compound  space group  system  method  result
rhodium aluminide  Pm-3m  vacancy-assisted Ag migration, occupying the Rh lattice site, associated with a missing Rh atom  DFT-r2SCAN  silver Bader net charge in the minimum-energy state -1.06 e; Ag magnetic moment in the lowest-energy configuration 0 μ_B; relaxation volume Ω_rel of the lowest-energy state 0.8 Å³; d_min(Ag-Al) in the lowest-energy configuration 2.64 Å; d_min(Ag-Rh) in the lowest-energy configuration 2.96 Å
NbN  P-6m2  interstitial Ag  DFT-r2SCAN  Bader charge on Ag -0.25 e; Ag magnetic moment 0 μ_B; defect relaxation volume 24.0 Å³; minimum Ag-N distance 1.99 Å; minimum Ag-Nb distance 2.43 Å